{"formula": "Al2Cu", "sg": "I4/mcm", "case": "magnesium at the aluminum position, rich limits set by the pure elements or spontaneous vacancies, ignoring other compounds", "xc": "PBEsol on r2SCAN geometries", "remark": "not checked against measurements", "solution energy (Cu-rich, Mg from bulk Mg) [eV]": -0.05, "solution energy (Al-rich, Mg from bulk Mg) [eV]": 0.21}
{"formula": "amorphous SiBCN containing 8 atomic percent hydrogen (modeled as Si28B24N54C8H10)", "case": "one HF molecule, at one cell's lowest site, centred 2.58 Å from the nearest atom of the undisturbed glass, closest contact H to N 1.60 Å", "xc": "r2SCAN on r2SCAN+rVV10 geometries", "remark": "not checked against measurements; the glass is a bond-switching model; for the intact gas, which may also react with the glass", "solution energy (from the free gas, negative if bound) [eV]": -0.70}
{"formula": "Si32P4O74 supercell representing PSG with Si/P = 8", "case": "one NO molecule, at one cell's lowest site, centred 2.77 Å from the nearest atom of the undisturbed glass, closest contact N to O 2.64 Å", "xc": "PBE0-D3(BJ) on r2SCAN+rVV10 geometries", "remark": "not checked against measurements; the glass is a bond-switching model; the search can miss sites where the gas takes an electron or reacts", "solution energy (from the free gas, negative if bound) [eV]": -0.23}
{"formula": "Ni2Si", "sg": "Pnma", "case": "hydrogen interstitial, most stable site, H taken from H2 gas", "xc": "RPBE on rescaled r2SCAN geometries", "remark": "not checked against measurements", "solution energy (without zero-point energy) [eV]": 1.08, "solution energy (with zero-point energy from r2SCAN) [eV]": 1.09}
{"formula": "amorphous SiO2 (low density)", "case": "one Ne atom, at one cell's lowest site, centred 3.05 Å from the nearest atom of the undisturbed glass, closest contact Ne to O 3.06 Å", "xc": "PBE0-D3(BJ) on r2SCAN+rVV10 geometries", "remark": "not checked against measurements; the glass is a bond-switching model", "solution energy (from the free gas, negative if bound) [eV]": -0.08}
{"formula": "an extra Al atom in amorphous TaC", "case": "relaxed from the largest voids, mean over sites", "xc": "PBEsol on r2SCAN geometries", "remark": "not checked against measurements; a learned potential made the glass; the glass settled further at some sites", "solution energy (against bulk Al) [eV]": -0.75}
{"formula": "methylated silica glass (SiCOH) with equal numbers of methyl groups and Si atoms (simulation cell Si22C22O33H66)", "case": "one He atom, at one cell's lowest site, centred 2.59 Å from the nearest atom of the undisturbed glass, closest contact He to H 2.67 Å", "xc": "rev-vdW-DF2 on r2SCAN+rVV10 geometries", "remark": "not checked against measurements; the glass is a bond-switching model", "solution energy (from the free gas, negative if bound) [eV]": -0.04}
{"formula": "V", "sg": "Im-3m", "case": "carbon interstitial, most stable site, C next to 6 V, C taken from CH4 with release of H2", "xc": "PBEsol on rescaled r2SCAN geometries", "remark": "the same calculation in r2SCAN missed its lab check on heats of solution; run without spin, though r2SCAN would give the crystal moments", "solution energy (without zero-point energy) [eV]": 0.25, "solution energy (with zero-point energy from r2SCAN) [eV]": -0.28}
{"formula": "N3Nb4", "sg": "I4/mmm", "case": "copper interstitial", "xc": "PBEsol on r2SCAN geometries", "remark": "not checked against measurements", "solution energy (against bulk Cu) [eV]": 2.74}
{"formula": "a-SiCN:H with 39 at.% H (modeled as Si36N22C28H54)", "case": "one CH4 molecule, at one cell's lowest site, centred 2.66 Å from the nearest atom of the undisturbed glass, closest contact H to H 2.36 Å", "xc": "PBE0-D3(BJ) on r2SCAN+rVV10 geometries", "remark": "not checked against measurements; the glass is a bond-switching model", "solution energy (from the free gas, negative if bound) [eV]": -0.30}
{"formula": "B2Ta", "sg": "P6/mmm", "case": "cobalt at the boron position", "xc": "r2SCAN", "remark": "not checked against measurements; the ideal crystal is unstable in this method", "solution energy (against bulk Co and bulk B) [eV]": -0.51}
{"formula": "Al3Ti", "sg": "I4/mmm", "case": "F at a vacancy trap on the Ti sublattice, F next to 3 Al, including the vacancy's formation, F taken from F2 gas, removed Ti referred to the pure element", "xc": "r2SCAN+rVV10 on rescaled r2SCAN geometries", "remark": "not checked against measurements", "solution energy (without zero-point energy) [eV]": -0.35, "solution energy (with zero-point energy from r2SCAN) [eV]": -0.34}
{"formula": "hydrogenated amorphous silicon carbide (SiC:H) with 42% H (modelled as Si40C44H60)", "case": "one H2O molecule, at one cell's lowest site, centred 2.45 Å from the nearest atom of the undisturbed glass, closest contact H to H 1.74 Å", "xc": "r2SCAN on r2SCAN+rVV10 geometries", "remark": "not checked against measurements; the glass is a bond-switching model", "solution energy (from the free gas, negative if bound) [eV]": -0.22}
{"formula": "NTa2", "sg": "P-31m", "case": "cobalt at the nitrogen position, the lowest of the inequivalent sites", "xc": "PBEsol on r2SCAN geometries", "remark": "not checked against measurements", "solution energy (against bulk Co and N2) [eV]": 5.78}
{"formula": "amorphous sp²-bonded BN", "case": "one Kr atom, at one cell's lowest site, centred 3.13 Å from the nearest atom of the undisturbed glass, closest contact Kr to B 3.16 Å", "xc": "rev-vdW-DF2 on r2SCAN+rVV10 geometries", "remark": "not checked against measurements; the glass is a bond-switching model", "solution energy (from the free gas, negative if bound) [eV]": -0.24}
{"formula": "an extra Mg atom in organosilicate glass (SiCOH) with one methyl group to each Si", "case": "charge 0, mean over cells' lowest sites", "xc": "PBEsol on r2SCAN geometries", "remark": "not checked against measurements; the glass is a bond-switching model", "solution energy (against bulk Mg) [eV]": 1.15, "solution energy (against a free Mg atom) [eV]": -0.57}
{"formula": "Rh_i in amorphous Ni60Nb40", "case": "relaxed from the largest voids, mean over sites", "xc": "PBEsol on r2SCAN geometries", "remark": "not checked against measurements; a learned potential made the glass", "solution energy (against bulk Rh) [eV]": -0.17}
{"formula": "AlNi", "sg": "Pm-3m", "case": "hydrogen interstitial, most stable site, H next to 2 Ni, H taken from H2 gas", "xc": "RPBE on rescaled r2SCAN geometries", "remark": "not checked against measurements", "solution energy (without zero-point energy) [eV]": 0.83, "solution energy (with zero-point energy from r2SCAN) [eV]": 0.89}
{"formula": "amorphous silicon oxyfluoride (SiOF) whose F atomic fraction is 7% (represented by Si36F8O68)", "case": "one Kr atom, at one cell's lowest site, centred 3.19 Å from the nearest atom of the undisturbed glass, closest contact Kr to O 3.27 Å", "xc": "r2SCAN on r2SCAN+rVV10 geometries", "remark": "not checked against measurements; the glass is a bond-switching model", "solution energy (from the free gas, negative if bound) [eV]": -0.04}
{"formula": "Mo", "sg": "Im-3m", "case": "sulfur interstitial, most stable site, S next to 6 Mo, S taken from H2S with release of H2", "xc": "RPBE on rescaled r2SCAN geometries", "remark": "not checked against measurements", "solution energy (without zero-point energy) [eV]": 4.18, "solution energy (with zero-point energy from r2SCAN) [eV]": 4.13}
{"formula": "an extra Ru atom in organosilicate glass (SiCOH) with one methyl group to each Si", "case": "charge +1, Fermi level at mid-gap, mean over cells' lowest sites", "xc": "r2SCAN", "remark": "not checked against measurements; the glass is a bond-switching model", "solution energy (against bulk Ru) [eV]": 5.05, "solution energy (against a free Ru atom) [eV]": -1.22}
{"formula": "a-SiCN:H with 21 at.% H (modeled as Si46N32C26H28)", "case": "one He atom, at one cell's lowest site, centred 2.52 Å from the nearest atom of the undisturbed glass, closest contact He to H 2.52 Å", "xc": "rev-vdW-DF2 on r2SCAN+rVV10 geometries", "remark": "not checked against measurements; the glass is a bond-switching model", "solution energy (from the free gas, negative if bound) [eV]": -0.03}
{"formula": "HfN", "sg": "Fm-3m", "case": "Ni on Hf's site, rich limits set by the pure elements or spontaneous vacancies, ignoring other compounds", "xc": "r2SCAN", "remark": "not checked against measurements", "solution energy (Hf-rich, Ni from bulk Ni) [eV]": 2.42, "solution energy (N-rich, Ni from bulk Ni) [eV]": 1.54}
{"formula": "interstitial Zn in organosilicate glass (SiCOH) where methyl groups number one-third of the Si atoms", "case": "charge +1, Fermi level at mid-gap, mean over cells' lowest sites", "xc": "r2SCAN", "remark": "not checked against measurements; the glass is a bond-switching model", "solution energy (against bulk Zn) [eV]": 2.42, "solution energy (against a free Zn atom) [eV]": 0.95}
{"formula": "NTi", "sg": "Fm-3m", "case": "copper interstitial", "xc": "r2SCAN", "remark": "not checked against measurements", "solution energy (against bulk Cu) [eV]": 7.73}
{"formula": "amorphous SiOCN containing 11 atomic percent hydrogen (modeled as Si40O40N18C10H14)", "case": "one H2O molecule, at one cell's lowest site, centred 1.97 Å from the nearest atom of the undisturbed glass, closest contact H to O 1.88 Å", "xc": "r2SCAN+rVV10", "remark": "not checked against measurements; the glass is a bond-switching model; for the intact gas, which may also react with the glass", "solution energy (from the free gas, negative if bound) [eV]": -0.81, "zero-point correction to the solution energy [eV]": 0.10}
{"formula": "AlCV2", "sg": "P6_3/mmc", "case": "H at a vacancy trap on the Al sublattice, H next to 3 V, including the vacancy's formation, H taken from H2 gas, removed Al referred to the pure element", "xc": "RPBE on rescaled r2SCAN geometries", "remark": "not checked against measurements", "solution energy (without zero-point energy) [eV]": 2.12, "solution energy (with zero-point energy from r2SCAN) [eV]": 2.19}
{"formula": "interstitial In in a-C:H (36 at.% H)", "case": "charge +1, Fermi level at mid-gap, mean over cells' lowest sites", "xc": "r2SCAN+rVV10 on r2SCAN geometries", "remark": "not checked against measurements; the glass is a bond-switching model", "solution energy (against bulk In) [eV]": 1.69, "solution energy (against a free In atom) [eV]": -0.95}
{"formula": "Mo2N", "sg": "I41/amd", "case": "Ni on Mo's site", "xc": "RPBE on r2SCAN geometries", "remark": "not checked against measurements; the host's order may not be its lowest; the perfect host can distort, which makes this less sure; the ideal crystal is unstable in this method; may not be converged with the cell's size", "solution energy (against bulk Ni and bulk Mo) [eV]": 0.21}
{"formula": "ZrN", "sg": "Fm-3m", "case": "Ni on N's site, rich limits set by the pure elements or spontaneous vacancies, ignoring other compounds", "xc": "RPBE on r2SCAN geometries", "remark": "not checked against measurements", "solution energy (Zr-rich, Ni from bulk Ni) [eV]": 1.49, "solution energy (N-rich, Ni from bulk Ni) [eV]": 3.46}
{"formula": "Al3Sc", "sg": "Pm-3m", "case": "Ta on Sc's site", "xc": "r2SCAN", "remark": "not checked against measurements", "solution energy (against bulk Ta and bulk Sc) [eV]": 1.06}
{"formula": "vitreous TiO2", "case": "one Ne atom, at one cell's lowest site, centred 2.58 Å from the nearest atom of the undisturbed glass, closest contact Ne to O 2.65 Å", "xc": "PBE0-D3(BJ) on r2SCAN+rVV10 geometries", "remark": "not checked against measurements; a learned potential made the glass", "solution energy (from the free gas, negative if bound) [eV]": 0.08}